compound & space group & system & theory & remark & A$_{iso}$(⁶⁹Ga) [MHz] & Ga-69 dipolar hyperfine constant A$_{dip}$ (A∥ = A$_{iso}$ + 2A_dip) [MHz] \\
\hline
wurtzite GaN & P63mc & Mg on Ga's site next to interstitial F, charge -1, spin 1/2, about Cs symmetry, nucleus: Ga with 4 N at 1.95 to 1.96 Å, 2.7 Å from the atom with the most spin & PBEsol on HSE06 geometries & the isotropic part lacks core polarization & -12.5 & 0.86 \\